* monoclinic RuNa2O3 (space group C2/c), (010) surface plane, terminated by Na3RuO4 over 2 O: r2SCAN meta-GGA magnetic moment within the atomic spheres of the uppermost Ru atoms 0.54 μB
* cubic GaSi23 (space group Pm-3n), (100) surface plane, terminated by GaSi6 over 2 Si: r2SCAN meta-GGA work function Φ 4.73 eV
* HfO2 (space group Pca21), F on O's site next to Sr on Hf's site: r2SCAN meta-GGA lowest energy found relative to the nearest-neighbour configuration for defects 3.26 Å apart in charge state -1 0.57 eV, lowest energy found relative to the nearest-neighbour configuration for defects 3.52 Å apart in charge state -1 0.50 eV, lowest energy found relative to the nearest-neighbour configuration for defects 4.02 Å apart in charge state -1 0.52 eV, lowest energy found relative to the nearest-neighbour configuration for defects 4.34 Å apart in charge state -1 0.35 eV, lowest energy found relative to the nearest-neighbour configuration for defects 4.46 Å apart in charge state -1 0.48 eV, lowest energy found relative to the nearest-neighbour configuration for defects 4.75 Å apart in charge state -1 0.49 eV
* wolframite-type TaScO4, Ta_i: r2SCAN with HSE06 band edges (5+/4+) level relative to the valence band maximum 3.36 eV, (5+/4+) level's depth below the conduction band minimum 2.44 eV, (4+/3+) level relative to the valence band maximum 3.38 eV, (4+/3+) level's depth below the conduction band minimum 2.43 eV, (3+/2+) level relative to the valence band maximum 3.84 eV, (3+/2+) level's depth below the conduction band minimum 1.97 eV
* triclinic SnK4O4 (space group P-1), (-113) surface plane, terminated by O over K, from the bulk band edges: HSE06 hybrid DFT electron affinity χ 1.13 eV
* ZnInGaO4 (space group R3m), Ga vacancy: HSE06 hybrid DFT (remark: further charges may be stable) (2+/1+) level relative to the valence band maximum 0.47 eV, (2+/1+) level's depth below the conduction band minimum 2.56 eV, (1+/0) level relative to the valence band maximum 0.70 eV, (1+/0) level's depth below the conduction band minimum 2.32 eV, (0/2−) level relative to the valence band maximum 1.40 eV, (0/2−) level's depth below the conduction band minimum 1.63 eV
* K3Ho(PO4)2 (space group P21/m), (100) surface, ending in half a plane of K over O: r2SCAN meta-GGA E_surf 0.43 J m⁻²
* cubic MoSrO3 (space group Pm-3m): r2SCAN meta-GGA atomic volume 12.7 Å3/atom
* spinel Ga2ZnO4 (space group Fd-3m), (100) surface plane, terminated by a half layer of Zn over 2 O, from the bulk band edges: r2SCAN meta-GGA ionization energy 6.83 eV
* Y2Fe17C3 (space group R-3m), (10-11) surface, ending in half a plane of Fe over Fe and Fe4C: r2SCAN meta-GGA work function Φ 4.16 eV
* tetragonal Cu2CaGe2 (space group I4/mmm), (101) surface plane, terminated by Cu over Ge: r2SCAN meta-GGA work function Φ 4.89 eV
* triclinic Ba8Al10O41B12 (space group P-1), Dy_Ba, site 2i at 0.3 0.93 0.85: r2SCAN with HSE06 band edges number of unpaired non-4f electrons (q = +1) 0.00, number of unpaired non-4f electrons (q = 0) 1, number of unpaired non-4f electrons (q = -1) 0.00